DFT results

DFT-r2SCAN gives NbSiSb [P4/nmm, no. 129] a calculated density of 7.35 g/cc, a decomposition energy (negative if stable) of -28 meV/atom, a cohesive energy of 5.01 eV/atom and a density of states at the Fermi energy of 0.16 per eV per atom.
G0W0 with spin-orbit coupling predicts that AgZnInTe3 [I-42d, no. 122] has a calculated E_gap of 1.12 eV.
DFT-r2SCAN gives cubic boron arsenide(110) [F-43m, no. 216] an E_surf of 1.60 J/m².
DFT-r2SCAN predicts that UCrC2(110) [Pnma, no. 62] has a vacuum work function of 3.55 eV.
DFT-r2SCAN gives a F interstitial defect in Sc3Zr5N8 [R-3m, no. 166] a binding energy (BE) of one additional F atom of 0.84 eV, a volume occupied by a single inserted F atom of 11.7 Å^3 and a change in total magnetization of the cell upon insertion of one F atom of 0.00 Bohr magnetons.
DFT-r2SCAN gives Sn as a dilute alloying solute in Zr2CN [R-3m, no. 166] a tin heat of solution of 3.78 eV, a Sn solution enthalpy at saturation of 3.78 eV and a Sn-induced volume change per dopant atom of 0.9 Å^3.
DFT-r2SCAN predicts that MnCoB [Fmmm, no. 69] has a site magnetic moment (max.) of 2.86 Bohr magnetons, a saturation magnetisation μ_0M_s of 0.80 T, an abs(P(EF)) of 52 % and an energy of the lowest non-ferromagnetic order relative to the ferromagnetic state of -25 meV per magnetic atom.
GW (G₀W₀@r²SCAN) predicts that Y12Si5S28 [P1, no. 1] (start: r²SCAN) has a calculated E_gap of 3.06 eV. Experiment gives Y6Si2.5S14 (alloy, hexagonal, P63) a band gap of 2.4 eV.
DFT-r2SCAN predicts that Ca3Y2Si3O12 [Ia-3d, no. 230] has a calculated E_gap of 4.49 eV.
r²SCAN+rVV10 gives KReO4 (potassium perrhenate) [I41/a, no. 88] a calculated density of 4.91 g/cc, a decomposition energy (negative if stable) of -206 meV/atom and a cohesive energy of 5.45 eV/atom. Experimentally, it has a density of 4.68 g/cm³ (tetragonal).
r²SCAN+D4 gives HgSbP [P3m1] an average volume per atom of 29.5 A^3/atom.
r²SCAN+rVV10 predicts that Zr3WN6 [Ia-3, no. 206] has a shear modulus of 121 GPa and an elastic modulus (E) of 311 GPa.